Computed values

We ran scalar-relativistic LDA on an isolated neutral P–Ru atom pair (lowest state identified, atoms colliding head-on, vs. initial relative kinetic energy) (remark: not checked against measurements) and found that its closest-approach distance at 1000 eV is 0.533 angstrom and its closest-approach distance at 3000 eV is 0.3635 angstrom. We ran scalar-relativistic r2SCAN on an isolated neutral Ne–Cs atom pair (lowest state identified, atoms colliding head-on, vs. initial relative kinetic energy) (remark: not checked against measurements; the basis may hold a barely bound electron too tightly) and found that its closest-approach distance at 3000 eV is 0.339 angstrom. When a single gas-phase pair of neutral Ni atoms (lowest state identified, atoms colliding head-on, vs. initial relative kinetic energy) is calculated with scalar-relativistic MP2 (remark: not checked against measurements; far from CCSD(T), as second order isn't enough), the closest-approach distance at 3 eV is 1.456 angstrom and the closest-approach distance at 10 eV is 1.329 angstrom. When an isolated neutral Ar–Ba atom pair (lowest state identified, atoms colliding head-on, vs. initial relative kinetic energy) is calculated with scalar-relativistic Hartree-Fock (remark: not checked against measurements), the closest-approach distance at 1 eV is 2.715 angstrom, the closest-approach distance at 3 eV is 2.324 angstrom, the closest-approach distance at 10 eV is 1.933 angstrom, the closest-approach distance at 30 eV is 1.575 angstrom, the closest-approach distance at 100 eV is 1.195 angstrom and the closest-approach distance at 300 eV is 0.881 angstrom. When an isolated neutral Ar–Zn atom pair (lowest state identified, atoms colliding head-on, vs. initial relative kinetic energy) is calculated with scalar-relativistic CCSD(T) (remark: not checked against measurements), the closest-approach distance at 1 eV is 2.335 angstrom, the closest-approach distance at 3 eV is 1.925 angstrom, the closest-approach distance at 10 eV is 1.546 angstrom, the closest-approach distance at 30 eV is 1.253 angstrom, the closest-approach distance at 100 eV is 0.949 angstrom and the closest-approach distance at 300 eV is 0.711 angstrom. When an isolated neutral Cl–Rb atom pair (lowest state identified, atoms colliding head-on, vs. initial relative kinetic energy) is calculated with scalar-relativistic ωB97M-V (remark: not checked against measurements), the closest-approach distance at 1000 eV is 0.534 angstrom and the closest-approach distance at 3000 eV is 0.3583 angstrom. We ran scalar-relativistic Hartree-Fock on an isolated pair of neutral Fe and Kr atoms (lowest electronic state found, head-on collision, by centre-of-mass energy) (remark: not checked against measurements) and found that its closest-approach distance at 1000 eV is 0.574 angstrom and its closest-approach distance at 3000 eV is 0.3966 angstrom. When an isolated pair of neutral I and Re atoms (lowest electronic state found, head-on collision, by centre-of-mass energy) is calculated with scalar-relativistic CCSD(T) (remark: not checked against measurements; lacks spin-orbit coupling, which matters here), the closest-approach distance at 1 eV is 2.075 angstrom, the closest-approach distance at 3 eV is 1.981 angstrom, the closest-approach distance at 10 eV is 1.798 angstrom, the closest-approach distance at 30 eV is 1.571 angstrom and the closest-approach distance at 100 eV is 1.281 angstrom. We ran scalar-relativistic PBE0 on an isolated neutral Mn–Y atom pair (lowest state identified, atoms colliding head-on, vs. initial relative kinetic energy) (remark: not checked against measurements) and found that its closest-approach distance at 1000 eV is 0.582 angstrom and its closest-approach distance at 3000 eV is 0.4025 angstrom. We ran scalar-relativistic PBE0 on an isolated neutral N–V atom pair (lowest state identified, atoms colliding head-on, vs. initial relative kinetic energy) (remark: not checked against measurements) and found that its closest-approach distance at 1 eV is 1.187 angstrom, its closest-approach distance at 3 eV is 1.145 angstrom, its closest-approach distance at 10 eV is 1.046 angstrom, its closest-approach distance at 30 eV is 0.902 angstrom, its closest-approach distance at 100 eV is 0.715 angstrom and its closest-approach distance at 300 eV is 0.541 angstrom. When an isolated pair of neutral Sb and Tl atoms (lowest electronic state found, head-on collision, by centre-of-mass energy) is calculated with scalar-relativistic PBE0 (remark: not checked against measurements; lacks spin-orbit coupling, which matters here), the closest-approach distance at 1 eV is 2.186 angstrom, the closest-approach distance at 3 eV is 2.040 angstrom, the closest-approach distance at 10 eV is 1.810 angstrom, the closest-approach distance at 30 eV is 1.565 angstrom and the closest-approach distance at 100 eV is 1.285 angstrom. When an isolated pair of neutral Ru and Pb atoms (lowest electronic state found, head-on collision, by centre-of-mass energy) is calculated with scalar-relativistic Hartree-Fock (remark: not checked against measurements; lacks spin-orbit coupling, which matters here), the closest-approach distance at 1 eV is 2.289 angstrom, the closest-approach distance at 3 eV is 2.106 angstrom, the closest-approach distance at 10 eV is 1.845 angstrom, the closest-approach distance at 30 eV is 1.582 angstrom, the closest-approach distance at 100 eV is 1.273 angstrom and the closest-approach distance at 300 eV is 1.004 angstrom. We ran scalar-relativistic LDA on an isolated neutral Al–Te atom pair (lowest state identified, atoms colliding head-on, vs. initial relative kinetic energy) (remark: not checked against measurements) and found that its closest-approach distance at 1 eV is 1.787 angstrom, its closest-approach distance at 3 eV is 1.717 angstrom, its closest-approach distance at 10 eV is 1.558 angstrom, its closest-approach distance at 30 eV is 1.324 angstrom, its closest-approach distance at 100 eV is 1.026 angstrom and its closest-approach distance at 300 eV is 0.787 angstrom. We ran scalar-relativistic LDA on an isolated neutral He–Cr atom pair (lowest state identified, atoms colliding head-on, vs. initial relative kinetic energy) (remark: not checked against measurements) and found that its closest-approach distance at 1 eV is 1.558 angstrom, its closest-approach distance at 3 eV is 1.304 angstrom, its closest-approach distance at 10 eV is 1.031 angstrom, its closest-approach distance at 30 eV is 0.794 angstrom, its closest-approach distance at 100 eV is 0.540 angstrom and its closest-approach distance at 300 eV is 0.3654 angstrom. We ran scalar-relativistic r2SCAN on an isolated neutral Mg–Cu atom pair (lowest state identified, atoms colliding head-on, vs. initial relative kinetic energy) (remark: not checked against measurements) and found that its closest-approach distance at 1 eV is 1.765 angstrom, its closest-approach distance at 3 eV is 1.616 angstrom, its closest-approach distance at 10 eV is 1.368 angstrom, its closest-approach distance at 30 eV is 1.121 angstrom, its closest-approach distance at 100 eV is 0.874 angstrom and its closest-approach distance at 300 eV is 0.655 angstrom. We ran scalar-relativistic PBE0 on an isolated pair of neutral Mn and Ru atoms (lowest electronic state found, head-on collision, by centre-of-mass energy) (remark: not checked against measurements) and found that its closest-approach distance at 1000 eV is 0.597 angstrom and its closest-approach distance at 3000 eV is 0.4171 angstrom. We ran scalar-relativistic LDA on an isolated neutral B–Ti atom pair (lowest state identified, atoms colliding head-on, vs. initial relative kinetic energy) (remark: not checked against measurements) and found that its closest-approach distance at 1 eV is 1.282 angstrom, its closest-approach distance at 3 eV is 1.212 angstrom, its closest-approach distance at 10 eV is 1.069 angstrom, its closest-approach distance at 30 eV is 0.897 angstrom, its closest-approach distance at 100 eV is 0.693 angstrom and its closest-approach distance at 300 eV is 0.4929 angstrom. We ran scalar-relativistic LDA on an isolated pair of neutral K and Cd atoms (lowest electronic state found, head-on collision, by centre-of-mass energy) (remark: not checked against measurements) and found that its closest-approach distance at 1 eV is 2.452 angstrom, its closest-approach distance at 3 eV is 2.115 angstrom, its closest-approach distance at 10 eV is 1.712 angstrom, its closest-approach distance at 30 eV is 1.393 angstrom, its closest-approach distance at 100 eV is 1.074 angstrom and its closest-approach distance at 300 eV is 0.820 angstrom. We ran scalar-relativistic PBE0 on an isolated pair of neutral O and Mg atoms (lowest electronic state found, head-on collision, by centre-of-mass energy) (remark: not checked against measurements) and found that its closest-approach distance at 1 eV is 1.365 angstrom, its closest-approach distance at 3 eV is 1.296 angstrom, its closest-approach distance at 10 eV is 1.155 angstrom, its closest-approach distance at 30 eV is 0.958 angstrom, its closest-approach distance at 100 eV is 0.673 angstrom and its closest-approach distance at 300 eV is 0.476 angstrom. When an isolated neutral La–Ta atom pair (lowest state identified, atoms colliding head-on, vs. initial relative kinetic energy) is calculated with scalar-relativistic MP2 (remark: not checked against measurements), the closest-approach distance at 1000 eV is 0.754 angstrom. We ran scalar-relativistic ωB97M-V on an isolated neutral Al–Tc atom pair (lowest state identified, atoms colliding head-on, vs. initial relative kinetic energy) (remark: not checked against measurements) and found that its closest-approach distance at 1 eV is 1.783 angstrom, its closest-approach distance at 3 eV is 1.677 angstrom, its closest-approach distance at 10 eV is 1.489 angstrom, its closest-approach distance at 30 eV is 1.263 angstrom, its closest-approach distance at 100 eV is 0.995 angstrom and its closest-approach distance at 300 eV is 0.747 angstrom. We ran scalar-relativistic CCSD(T) on an isolated neutral Zn–Rh atom pair (lowest state identified, atoms colliding head-on, vs. initial relative kinetic energy) (remark: not checked against measurements) and found that its closest-approach distance at 1 eV is 1.873 angstrom, its closest-approach distance at 3 eV is 1.757 angstrom, its closest-approach distance at 10 eV is 1.560 angstrom, its closest-approach distance at 30 eV is 1.333 angstrom, its closest-approach distance at 100 eV is 1.070 angstrom and its closest-approach distance at 300 eV is 0.834 angstrom. We ran scalar-relativistic CCSD(T) on an isolated neutral N–Ca atom pair (lowest state identified, atoms colliding head-on, vs. initial relative kinetic energy) (remark: not checked against measurements; the basis may hold a barely bound electron too tightly) and found that its closest-approach distance at 300 eV is 0.545 angstrom. When an isolated pair of neutral Mn and Ga atoms (lowest electronic state found, head-on collision, by centre-of-mass energy) is calculated with scalar-relativistic CCSD(T) (remark: not checked against measurements; less sure, as one determinant describes the pair poorly), the closest-approach distance at 30 eV is 1.268 angstrom.